DFT results

Hf2Zr2N3 (R3m), (11-20) surface, 4.8 Å film by r²SCAN -> DOS within ~0.2 eV of EF 0.719 states/eV per atom
platinum palladium silicide PtPd5Si3 (Amm2, orthorhombic) by PW91 -> DOS within ~0.2 eV of EF 0.206 states/eV per atom
vanadium platinum selenide VPt2Se6 (C2/m, monoclinic), 2D form, 1-layer slab by r2SCAN+rVV10 (remark: doubtful: the cell's symmetry or starting geometry may have kept it from a lower structure) -> DOS within ~0.2 eV of EF 0.364 states/eV per atom, spin polarization near EF 61.73 %, largest local magnetic moment (spin contribution) 1.398 μ_B
hafnium tungsten oxide HfWO4 (P4/mmm, tetragonal), (101) surface plane, 11.5-Å-thick slab by PBE -> DOS within ~0.2 eV of EF 0.555 states/eV per atom